DFT results

HSE06 on r2SCAN geometries predicts that a Ga atom (bonded to 4 O at 1.82 to 1.89 Å) (the 3rd highest in coupling of 4 such) in amorphous ternary oxide containing indium and gallium in a mole ratio of 1 to 5 (quenched sample no. 4, free of defects) (remark: such values missed their lab check; a learned potential made the glass; the sign means little, as η is near 1) has a gallium-71 quadrupolar coupling C_Q of 14.1 MHz.
HSE06 on r2SCAN geometries gives a Ga atom (with a share of the trapped electrons; neighbours O at 1.83, 1.90 and 1.95 Å; nearest metal Ga at 2.43 Å; 3.82 Å from the defect) at interstitial H (charge -1; as a hydroxyl; nearest metals Ga at 2.4 Å, Ga at 2.5 Å, Ga at 2.8 Å, Ga at 3.0 Å and Ga at 3.2 Å) in amorphous ternary oxide containing gallium and zinc in a mole ratio of 5 to 1 (remark: such values missed their lab check; a learned potential made the glass; metals trap two of the electrons; includes a lasting rearrangement of the glass) a gallium-71 quadrupolar coupling C_Q of -23.0 MHz and an EFG tensor asymmetry of 0.54.
HSE06 on r2SCAN geometries predicts that a Ga atom (bonded to 5 O; 2.62 Å from the defect) at interstitial H (charge +1; as a hydroxyl; nearest metals Ga at 2.4 Å, Ga at 2.4 Å, Ga at 2.6 Å, Ga at 2.7 Å and Ga at 3.4 Å) in amorphous-phase Ga₂O₃ (remark: such values missed their lab check; a learned potential made the glass) has a gallium-71 quadrupolar coupling C_Q of -24.2 MHz.